At the r2SCAN+rVV10 level, MoF6 adsorbed on clean Ta(110) (1.23 nm² supercell) (remark: the adsorbed molecule has a nearly broken bond) shows a d_min(F_molecule–Ta_surface) of 2.06 Å, a Δd_max(Mo–F)/d0 upon adsorption of 21 % and a net molecular charge in the adsorbed state (Bader partitioning) of -1.69 e.